Computed values

We ran harmonic transition-state theory on RPBE//rev-vdW-DF2 on CH3CHC(O)CCHC* + O* → CH2CHC(O)CCHC* + OH* on Mo(110) and found that its log10 of the forward rate constant in s⁻¹ (200 °C, per site at unit coverages) is -1.5, its log10 of the forward rate constant in s⁻¹ (300 °C, per site at unit coverages) is 1.0, its log10 of the forward rate constant in s⁻¹ (400 °C, per site at unit coverages) is 2.7 and its log10 of the backward rate constant in s⁻¹ (300 °C, per site at unit coverages) is 7.9.
When wurtzite ZnO with Mg on 25% of the cation sites, with the dopants filling whole columns along c (stress-free, Zn36Mg12O48 cell) is calculated with r2SCAN+rVV10 (remark: this method missed its lab check), the optical permittivity perpendicular to c is 3.81 and the optical permittivity along c is 3.88.
We ran HSE06-D3(BJ)//r2SCAN+rVV10 on the etch step (*Ge)(*GeH)(*Si)Si(OH) + HF(g) → (*Ge)(*GeH)(*Si)SiF + H2O(g) (HF replacing OH) on Si0.5Ge0.5(100) surface with OH on the Si atom and H on the Ge atom of every dimer, on alternating sides of the dimer row (reactant geometry at Si: r(Si–O) = 1.66, r(Si–Si) = 2.36, r(Si–Ge) = 2.40 and 2.47 Å, scissile bond 1.66 Å, A_cell = 1.22 nm²) (remark: r2SCAN+rVV10 missed its lab check on barriers; one random arrangement of the alloy) and found that its activation barrier (from the adsorbed state) is 1.20 eV, its transition-state energy (relative to the separated reactants) is 0.56 eV and its reverse barrier (from the adsorbed products) is 1.20 eV.
We ran r2SCAN on a Ga atom (with a share of the trapped electrons; neighbours O at 1.86, 1.86 and 1.92 Å; nearest metal In at 2.61 Å; 2.62 Å from the defect) at an O vacancy holding one H (charge -1; as H on metal; the missing O was bonded to 3 In and 1 Ga; nearest metals In at 2.2 Å, In at 2.2 Å, Ga at 2.6 Å, In at 2.9 Å and In at 3.0 Å) in non-crystalline In–Ga–Zn oxide with [In]:[Ga]:[Zn] = 4:1:1 (remark: not checked against measurements; a learned potential made the glass; metals trap two of the electrons, and in HSE06 such forms are almost never as stable as charge +1; includes a lasting rearrangement of the glass; without the cell's charged background, about 0.2 eV higher per unit of positive charge; with the core hole its sign may differ) and found that its initial-state Ga 1s binding-energy shift (relative to its element's mean in the defect-free film) is 0.15 eV and its initial-state Ga 1s binding-energy shift (relative to the same atom without the defect) is 0.17 eV.
We ran transition-state theory on r2SCAN-D4//PBE0-D3(BJ) on the gas-phase reaction GeCl3(NHtBu) → GeCl3(NH2) + Me2C=CH2 (remark: not checked against measurements) and found that its log10 of the high-pressure rate constant in s⁻¹ (200 °C) is -11.9, its log10 of the high-pressure rate constant in s⁻¹ (300 °C) is -7.4 and its log10 of the high-pressure rate constant in s⁻¹ (400 °C) is -4.2.
When an O atom (neighbours Ga at 1.87 Å (which has 4 O), Ga at 1.87 Å (4 O), Ga at 1.88 Å (4 O)) in non-crystalline In–Ga–Zn oxide with [In]:[Ga]:[Zn] = 1:3:2 (quenched, defect-free, sample ID 4, 1 eV broadening applied, energy calibrant: measured ZnO peak) is calculated with LAK with a full core hole on r2SCAN geometries (remark: such values missed their lab check; a learned potential made the glass), the onset of the O K-edge absorption (where the cross-section reaches 0.25 Mb) is 533.15 eV, the centroid of the O K-edge absorption (over 528 to 548 eV) is 538.79 eV, the peak energy of the O K-edge absorption (1st of 2 peaks) is 535.8 eV and the peak energy of the O K-edge absorption (2nd of 2 peaks) is 537.9 eV.
We ran scalar-relativistic CCSD(T) on an isolated pair of neutral Ar and Ag atoms (lowest electronic state found, head-on collision, by centre-of-mass energy) (remark: not checked against measurements) and found that its distance of closest approach (at 1 eV) is 2.229 Å, its distance of closest approach (at 3 eV) is 1.928 Å, its distance of closest approach (at 10 eV) is 1.622 Å, its distance of closest approach (at 30 eV) is 1.347 Å, its distance of closest approach (at 100 eV) is 1.047 Å and its distance of closest approach (at 300 eV) is 0.810 Å.
We ran ωB97X-D3(BJ) on gaseous LuMe (name: methyllutetium) and found that its zero-point energy is 0.881 eV, its lowest harmonic wavenumber is 295 cm-1 and its highest harmonic wavenumber is 3070 cm-1.
When the gas-phase reaction Li(OH) → Li + OH is calculated with PBE0-D3(BJ), the Li-O distance to the leaving ligand in the reactant is 1.579 Å, the total Wiberg-Mayer bond order to the leaving ligand is 0.28, the relaxed force constant of the bond that breaks is 267 N/m, the Bader charge on the leaving ligand in the reactant is -0.91 e and the electronic dissociation energy to unrelaxed fragments is 411 kJ/mol.
We ran HSE06 on Cu on Hf's site in monoclinic HfO2 (P21/c) (remark: this method missed its lab check on levels) and found that its zero phonon line (electron capture at charge -1) is 4.19 eV, its relaxation energy (electron capture at charge -1) is 1.11 eV, its mean phonon energy (electron capture at charge -1) is 58 meV, its classical barrier to nonradiative capture (electron capture at charge -1) is 2.15 eV, its emission peak if radiative (electron capture at charge -1) is 3.08 eV and its emission width at 300 K (electron capture at charge -1) is 0.66 eV.
When the reaction 1/2 Cl2(g) → Cl(surface) on Cl-covered Cu(110) at a coverage of 1.4 Cl atoms/nm², starting from the clean surface (0.72 nm² supercell) is calculated with RPBE//r2SCAN+rVV10 (remark: r2SCAN+rVV10 missed its lab check), the mean reaction energy (from zero up to this coverage) is -1.84 eV.
We ran RPBE//r2SCAN+rVV10 on the reaction H* + H* → H2(g) (recombinative desorption) at neighbouring atoms of two dimers in one row (Si-H and Si-H) on otherwise clean Si0.75Ge0.25(001)-2×1 (2.41 nm² cell) (remark: not checked against measurements; one random arrangement of the alloy) and found that its reaction energy (to the separated products) is 1.39 eV, its reaction energy (to the adsorbed products, before desorption) is 1.42 eV and its desorption energy of the gaseous product is -0.03 eV.
When polar orthorhombic (Pca21) Hf0.5Zr0.5O2 ((111) film at 0% biaxial strain, one quasi-random Hf16Zr16O64 cell, uniform polarization reversal with the polar and spacer layers swapping roles) is calculated with r2SCAN (remark: not checked against measurements; another path to the same state is lower), the switching barrier is 69.4 meV per formula unit.
When gaseous TaF4Br is calculated with PBE0-D3(BJ), the dipole moment is 1.07 D, the HOMO energy is -9.70 eV, the computed HOMO-LUMO gap is 6.84 eV, the zero-point energy is 25.8 kJ/mol, the standard entropy at 298 K is 381 J/(mol K) and the harmonic wavenumber of the strongest infrared band is 661 cm-1.
When an O atom (bonded to 3 Ga; 3.53 Å from the defect) at interstitial H (charge -1; as H on metal; nearest metals Ga at 1.6 Å, Ga at 2.0 Å, Ga at 2.7 Å, Ga at 2.8 Å and Ga at 3.2 Å) in Ga2O3 in the amorphous state is calculated with r2SCAN (remark: not checked against measurements; a learned potential made the glass; usually not the lowest form at this charge; without the cell's charged background, about 0.2 eV higher per unit of positive charge; with the core hole its sign may differ), the initial-state O 1s binding-energy shift (relative to its element's mean in the defect-free film) is -0.35 eV and the initial-state O 1s binding-energy shift (relative to the same atom without the defect) is -0.20 eV.
We ran ωB97M-V//ωB97X-D3(BJ) on the gas-phase reaction Ru(chd)(CO)2 + Si(OH)(NH2)3 → RuH(OSi(NH2)3)(chd)(CO)2 (second reactant: a molecular model of a silanol on nitride; surface modeled: silicon nitride; chd: 1,3-cyclohexadiene) (remark: not checked against measurements; the new group bends back onto the metal, which a surface may not allow) and found that its reaction enthalpy at 298 K is -49.4 kJ/mol, its Gibbs energy of reaction at 100 °C and 1 bar is 26.1 kJ/mol, its Gibbs energy of reaction at 200 °C and 1 bar is 47.5 kJ/mol, its Gibbs energy of reaction at 300 °C and 1 bar is 69.0 kJ/mol and its Gibbs energy of reaction at 400 °C and 1 bar is 90.4 kJ/mol.
We ran r2SCAN+rVV10 on the reaction MoO2Cl2 → MoO2Cl* + Cl* on m-ZrO2(-111) hydroxylated with 4.5 bridging OH nm⁻² (surface cell area 1.33 nm²) (remark: this method missed its lab check on barriers; includes a rearrangement of the surface; other bonds change too) and found that its activation barrier (from the adsorbed state) is 0.60 eV.
We ran r2SCAN ΔSCF on an O atom (neighbours Zn at 1.92 Å (which has 4 O), Ga at 1.97 Å (5 O), In at 2.06 Å (5 O); 2.42 Å from the defect) at an O vacancy holding one H (charge -1; as H on metal; the missing O was bonded to 2 In and 2 Zn; nearest metals Zn at 1.9 Å, In at 1.9 Å, Zn at 2.3 Å, In at 2.6 Å and Zn at 3.7 Å) in non-crystalline In–Ga–Zn oxide with [In]:[Ga]:[Zn] = 2:1:3 (remark: not checked against measurements; a learned potential made the glass; it may ionize in a larger cell; metals trap two of the electrons, and in HSE06 such forms are almost never as stable as charge +1; without the cell's charged background, about 0.2 eV higher per unit of positive charge) and found that its core-level O 1s binding-energy shift (relative to its element's mean in the defect-free film) is -0.81 eV.
We ran HSE06-D3(BJ)//r2SCAN+rVV10 on the reaction Zr(NH2)* + F* + NH3(g) → Zr(NH2)2* + HF(g) at a top Zr atom (originally bonded to 6 F) on (100) crystal plane of beta-phase ZrF4, as a surface (1.54 nm² supercell) (remark: not checked against measurements; a state may be metastable) and found that its reaction energy of the ligand's uptake is 0.82 eV.
We ran PBEsol on Gd–Ce co-doped polar o-phase HfO2 (Pca2_1) with Gd on 6.25% and Ce on 3.12% of cation sites, compensated by vacancies on 1.56% of O sites (stress-free cell, one SQS of composition Hf29Gd2CeO63, uniform +P to -P reversal, polar ↔ spacer layers) (remark: not checked against measurements; another path to the same state is lower) and found that its switching barrier is 86.6 meV per formula unit.
When the reaction nPrCOOH → C4H7O2* + H* (nPrCOOH = butanoic acid) on a-Al2O3 with a surface OH coverage of 7.2 per nm² (lateral cell area 1.11 nm², under 10 Pa of gas) is calculated with transition-state theory on HSE06-D3(BJ)//r2SCAN+rVV10 (remark: r2SCAN+rVV10 missed its lab check on sticking probabilities; one patch of a glass that a learned potential made; other bonds change too; the product can fall back, so it assumes a further step that takes 1 s; the slab has a lower form), the log10 of the net rate per site in s⁻¹, ignoring competing reactions (150 °C) is 1.6, the log10 of the net rate per site in s⁻¹, ignoring competing reactions (250 °C) is 0.6, the log10 of the net rate per site in s⁻¹, ignoring competing reactions (350 °C) is -1.7 and the log10 of the net rate per site in s⁻¹, ignoring competing reactions (450 °C) is -3.5.
When the gas-phase reaction ZnMe(OEt) → ZnMe(OH) + C2H4 is calculated with transition-state theory on ωB97M(2)//PBE0-D3(BJ) (remark: not checked against measurements), the log10 of the high-pressure rate constant in s⁻¹ (200 °C) is -14.9, the log10 of the high-pressure rate constant in s⁻¹ (300 °C) is -9.9 and the log10 of the high-pressure rate constant in s⁻¹ (400 °C) is -6.4.
When the gas-phase dissociation FeH(CO) → FeH + CO is calculated with CCSD(T)//ωB97X-D3(BJ) (remark: not checked against measurements; spin-contaminated), the bond dissociation energy at 0 K is 1.53 eV.
When SnS-structured monolayer GeS (at +4% strain along the armchair axis with the other axis held, in a form with no polar shift, on the polar form's lattice) is calculated with LDA (remark: not checked against measurements), the energy relative to the polar form is 180.32 meV per 4-atom cell.
We ran PBE0-D3(BJ)//ωB97X-D3(BJ) on the gas-phase dissociation SnCl3(dmae) → SnCl3 + dmae (dmae: 2-dimethylaminoethoxo) (remark: not checked against measurements) and found that its bond dissociation energy at 0 K is 3.43 eV.
When magnesium-doped ZnO, rocksalt phase, doping level 33.3% of cation sites (zero pressure, one Zn32Mg16O48 SQS) is calculated with HSE06 on r2SCAN+rVV10 geometries (remark: this method missed its lab check), the computed band gap (counting any defect levels) is 3.5 eV.
We ran RPBE on r2SCAN+rVV10 geometries on a lone W atom on unsupported monolayer 1H-MoS2 with one S vacancy on the upper face, under 4% in-plane biaxial tension (remark: not checked against measurements) and found that its barrier to pass through the sheet from where it lands (from above) is 2.07 eV and its barrier to pass through the sheet from where it lands (from below) is 2.07 eV.
We ran transition-state theory on HSE06-D3(BJ)//r2SCAN+rVV10 on the reaction O-H* + Hf(NMe2)4 → O-Hf(NMe2)3* + HNMe2 (Hf(NMe2)4 = tetrakis(dimethylamido)hafnium) at a full inhibitor layer of trimethoxy(propyl)silane (bound by Si(nPr)(OMe)3 + H* → SiC5H13O2* + CH4O; 2.0 per nm²), less one molecule per cell, on a-TiO2 with a surface OH coverage of 4.1 per nm² (lateral cell area 1.46 nm², under 10 Pa of gas) (remark: not checked against measurements; from a constrained structure, not a true saddle; one patch of a glass that a learned potential made; with estimated vibrations) and found that its Arrhenius activation energy of the reaction from the adsorbed state (250 °C) is 0.14 eV, its log10 of the rate constant of the reaction from the adsorbed state in s⁻¹ (250 °C) is 7.9, its log10 of the reverse rate constant in s⁻¹ (250 °C) is 1.6 and its log10 of the reaction probability per collision (250 °C) is -1.8.
When Ru(cyclo[CCHCHCHCHCH])(tmm) adsorbed on Ru(0001) (tmm: trimethylenemethane) is calculated with rev-vdW-DF2 (remark: this method missed its lab check), the formation energy (against Ru(s), CH4(g) and H2(g)) is 7.95 eV.
We ran B2GP-PLYP-D3(BJ)//ωB97X-D3(BJ) on gaseous MoOBr (name: bromooxomolybdenum) (remark: the doublet is spin-contaminated, so the true gap may differ much) and found that its electronic energy of the doublet relative to the quartet is 0.44 eV.
When a cluster of 6 Ru atoms on a MoSe2 monolayer (most stable cluster geometry obtained, surface reaction not included) is calculated with rev-vdW-DF2 (remark: the same calculation in r2SCAN+rVV10 missed its lab check; rests on an intact structure that is metastable against reacting with the surface; its magnetic state differs between methods), the energy to split into adsorbed clusters of 4 and 2 atoms is 3.59 eV.
We ran rev-vdW-DF2 on the (0001) face of Al5W (P6_322) (outer planes as cut: Al2W/Al3/Al2W/Al3 at depths of 0.0/2.2/4.4/6.6 Å) (remark: not checked against measurements) and found that its work function is 4.4 eV.